1. B2 MoW (Pm-3m, cubic): r2SCAN V/N 15.8 Å^3/atom